Simulation summary

Ge vacancy near the Si(001)/pseudomorphic Ge interface, depth 2.2 Å in Ge (interface 1), site coordinated by 4 Ge by DFT-HSE06 (remark: one site in one model; this method missed its lab check) -> isotropic Ge-73 hyperfine coupling of the atom with the most spin (charge state -1) -221.3 MHz
regular Si-Si bond with added H and F near the interface of SiO2 on Si0.75Ge0.25(001) strained to Si, at a depth of 1.6 Å in the Si0.75Ge0.25 from interface 1 by DFT-HSE06 (remark: one site in one model; this method missed its lab check) -> isotropic Ge-73 hyperfine coupling of the atom with the most spin (charge state +1) -90.4 MHz